Computed values

Zn15Hf16OsO48 [P1] was studied in r2SCAN meta-GGA, where its formation energy from the elements equals -2.82 eV per atom.
Within r2SCAN meta-GGA, SmAl4C3N [P21/m] is found to have a formation energy from the elements of -0.60 eV per atom.
Within optB86b-vdW, Hf3HSe2 [Imm2] is found to have a formation energy from the elements of -0.85 eV per atom.
Within HSE06+D3, Au4NbSb4P7F48 [P1] is found to have a formation energy from the elements of -2.30 eV per atom.
Within r2SCAN meta-GGA, ordered Zr0.25Ti0.75O2 [C2/c] is found to have a formation energy from the elements of -3.40 eV per atom.
Sc8C5H3 [P-4m2] was studied in DFT (PBEsol), where its formation energy from the elements equals -0.60 eV per atom.
Within HSE06 hybrid DFT, Ga2Si2O7 [P-1] (no spin) is found to have a formation energy from the elements of -2.45 eV per atom.
Within r2SCAN meta-GGA, CoPt2B2 [R-3m] is found to have a formation energy from the elements of -0.08 eV per atom.
Ti2Mo2MnAlSi2 [I4/m] was studied in r2SCAN meta-GGA, where its formation energy from the elements equals -0.49 eV per atom.
Within PBE0, chalcopyrite AgInS2 is found to have a formation energy from the elements of -0.58 eV per atom.
Within r2SCAN meta-GGA, B9C2N9 [Cm] is found to have a formation energy from the elements of -1.21 eV per atom.
Within r²SCAN+rVV10, Li11Hg4Sn4SbTe20 [I-4] is found to have a formation energy from the elements of -0.55 eV per atom.
Mo2Ir2N [P63/mmc] was studied in r2SCAN meta-GGA, where its formation energy from the elements equals -0.40 eV per atom.
Within r²SCAN+U, Magnéli phase Ti8O15 is found to have a formation energy from the elements of -3.27 eV per atom. As measured, it has a formation enthalpy of -7105 kJ/mol (298 K).
Within r²SCAN+rVV10, alpha-AgF2 [Pbca] is found to have a formation energy from the elements of -1.34 eV per atom. Experiment gives it a formation enthalpy of -86 kcal/mol (298 K).
Within r2SCAN meta-GGA, Ba3La2Sc5O13 [P4/mmm] is found to have a formation energy from the elements of -3.56 eV per atom.
Within r2SCAN meta-GGA, Mg3Ni20B6 [Fm-3m] is found to have a formation energy from the elements of -0.29 eV per atom.
CoNi2Pt [P4/mmm] was studied in r2SCAN meta-GGA, where its formation energy from the elements equals -0.09 eV per atom.
Within r²SCAN+D4, NbO(AsO4) [P4/n] is found to have a formation energy from the elements of -2.15 eV per atom.
Within r2SCAN meta-GGA, RbTlCa6Nb16O32 [P1] is found to have a formation energy from the elements of -2.79 eV per atom.
Within r2SCAN meta-GGA, Th2Pt2Sn [P4/mbm] is found to have a formation energy from the elements of -1.22 eV per atom.
Ta2V2C3 [C2/m] was studied in r2SCAN meta-GGA, where its formation energy from the elements equals -0.68 eV per atom.
Within r²SCAN+rVV10, CaPtSc6I12 [R-3] is found to have a formation energy from the elements of -1.42 eV per atom.
Within HSE06 hybrid DFT, Li4ZnTeO6 [C2/m] is found to have a formation energy from the elements of -1.74 eV per atom.